Simulation summary

Crystal; Space group; Theory; Net moment [μB per atom]
Li6TeS2; Immm; PBE; 0.00
(SCl2F)(AsF6); P21; r²SCAN+D4; 0.00
CsHg2AlF6; P42/mmc, tetragonal; r2SCAN; 0.00
Cs2MgBr4; P21/m; r2SCAN; 0.00
ZnPt3O6; Cmmm, orthorhombic; r2SCAN; 0.00
Ba2TaMoO6; P-6m2; r2SCAN; 0.00
YCdGe; P-62m, hexagonal; PBE; 0.00
MoFeAl4; F222, orthorhombic; r2SCAN; 0.33